NiCl2/SiH2I2 thermal ALD of NiSi (NiCl2 dosed first) on Ni/Si-terminated NiSi(111), doses: 10 Pa for 2 s then 100 Pa for 10 s, with 5 s purges by a mean-field microkinetic model on optB88-vdW//rev-vdW-DF2 (worse than guessing on published processes) (remark: this model missed its lab check; growth may be false or begin too cold, as the functionals may put it too far downhill; growth from the precursor alone may be false; some by-products' volatility is assumed; no growth of NiSi, with solid NiCl2 favoured) → net Ni growth per cycle (100 °C) 0.00 atoms/nm²
Ni growth on Ni(111) by thermal ALD with Ni(tmeda)Cl2 and SiH(CH3)3 pulses, in that order, doses: 10 Pa for 2 s then 100 Pa for 10 s, with 5 s purges, tmeda: tetramethylethylenediamine by a mean-field microkinetic model on optB88-vdW//rev-vdW-DF2 (worse than guessing on published processes) (remark: this model missed its lab check; the model has no sink for the precursor's carbon, so any that stays limits growth; some by-products' volatility is assumed; self-limited growth, with solid C favoured) → net Ni growth per cycle (300 °C) 0.93 atoms/nm², net Ni growth per cycle (400 °C) 8.1 atoms/nm²
thermal ALD of NiSi2 on Si-terminated NiSi2(111) from Ni(EtCp)2, then SiH4, then H2, doses: 10 Pa for 2 s then 100 Pa for 10 s then 100 Pa for 10 s, with 5 s purges by a mean-field microkinetic model on optB88-vdW//rev-vdW-DF2 (worse than guessing on published processes) (remark: this model missed its lab check; growth from the precursor alone may be false; the model has no sink for the precursor's carbon, so any that stays limits growth; saturation is unsure, as dense layers rebuild the surface; unlimited, CVD-like growth from an endless supply of gas, off the film's composition) → net Ni growth per cycle (200 °C) 7.1 atoms/nm², net Si growth per cycle (200 °C) 0.059 atoms/nm², net Ni growth per cycle (400 °C) 2000 atoms/nm², net Si growth per cycle (400 °C) 8.4 atoms/nm²